First-principles data

- amorphous 3:1:2 indium-gallium-zinc oxide, In atom (bonded to 5 O; 3.38 Å from the defect) at an O vacancy holding one H (charge -1; as H on metal; the missing O was bonded to 4 In; nearest metals In at 1.9 Å, In at 2.0 Å, In at 2.3 Å, In at 2.3 Å and Ga at 3.5 Å): r²SCAN (remark: such values missed their lab check, which had only other elements; a learned potential made the glass; metals trap two of the electrons, and in HSE06 such forms are almost never as stable as charge +1) quadrupole coupling C_Q of ¹¹⁵In -150 MHz, field-gradient asymmetry η 0.66
- underdense amorphous InGaZnO4 of density 4.75 g/cm³, In atom (bonded to 5 O; 3.56 Å from the defect) at an O vacancy (charge 0; the missing O was bonded to 2 In and 1 Zn; nearest metals In at 1.8 Å, Zn at 2.2 Å, In at 2.5 Å, Ga at 3.3 Å and In at 3.6 Å): r²SCAN (remark: such values missed their lab check, which had only other elements; a learned potential made the glass; includes a lasting rearrangement of the glass) quadrupole coupling C_Q of ¹¹⁵In 353 MHz, field-gradient asymmetry η 0.20
- amorphous In-Ga mixed oxide with a molar In-to-Ga ratio of 3:1, In atom (bonded to 4 O; to 5 O without the defect; 2.32 Å from the defect) at an O vacancy (charge +2; the missing O was bonded to 3 In; nearest metals In at 2.2 Å, In at 2.3 Å, In at 2.3 Å, In at 3.6 Å and In at 3.6 Å): LAK on r2SCAN geometries (remark: such values missed their lab check, which had only other elements; a learned potential made the glass; the sign means little, as η is near 1) quadrupole coupling C_Q of ¹¹⁵In 309 MHz
- amorphous In-Ga-Zn oxide (In:Ga:Zn = 2:1:1), In atom (neighbours O at 2.07, 2.16, 2.22, 2.31 and 2.42 Å; H at 1.88 Å; nearest metal Zn at 3.01 Å; 1.88 Å from the defect) at an O vacancy holding two H (charge 0; as two H on metals; the missing O was bonded to 2 In and 2 Zn; nearest metals Zn at 2.0 Å, In at 2.1 Å, In at 2.2 Å, Zn at 2.5 Å and Zn at 3.4 Å): LAK on r2SCAN geometries (remark: such values missed their lab check, which had only other elements; a learned potential made the glass) quadrupole coupling C_Q of ¹¹⁵In 192 MHz, field-gradient asymmetry η 0.42
- amorphous In2O3, In atom (bonded to 5 O at 2.05 to 2.44 Å), defect-free, melt-quenched sample 4: LAK on r2SCAN geometries (remark: such values missed their lab check, which had only other elements; a learned potential made the glass) quadrupole coupling C_Q of ¹¹⁵In 150 MHz
- amorphous In-Zn oxide (In:Zn = 1:1), In atom (bonded to 6 O; to 5 O without the defect; 3.38 Å from the defect) at an O vacancy (charge +2; the missing O was bonded to 4 In; nearest metals In at 1.8 Å, In at 2.3 Å, In at 2.7 Å, In at 2.7 Å and In at 3.4 Å): HSE06 on r2SCAN geometries (remark: such values missed their lab check, which had only other elements; a learned potential made the glass; the structure isn't a minimum in HSE06; includes a lasting rearrangement of the glass) quadrupole coupling C_Q of ¹¹⁵In -279 MHz
- amorphous 3:1:1 indium-gallium-zinc oxide, In atom (bonded to 6 O; 2.73 Å from the defect) at interstitial H (charge +1; as a hydroxyl; nearest metals In at 2.6 Å, In at 2.7 Å, Zn at 2.9 Å, In at 2.9 Å and In at 3.1 Å): r²SCAN (remark: such values missed their lab check, which had only other elements; a learned potential made the glass) quadrupole coupling C_Q of ¹¹⁵In -235 MHz, field-gradient asymmetry η 0.38
- amorphous 4:1:1 indium-gallium-zinc oxide, In atom (bonded to 6 O; 3.13 Å from the defect) at interstitial H (charge +1; as a hydroxyl; nearest metals In at 2.7 Å, In at 2.7 Å, In at 2.8 Å, In at 3.0 Å and In at 3.1 Å): r²SCAN (remark: such values missed their lab check, which had only other elements; a learned potential made the glass; the structure isn't a minimum in HSE06; includes a lasting rearrangement of the glass) quadrupole coupling C_Q of ¹¹⁵In 171 MHz, field-gradient asymmetry η 0.84